Computed values

According to G0W0 with spin-orbit coupling, selenious anhydride (Pbcm) has a theoretical band gap of 5.33 eV.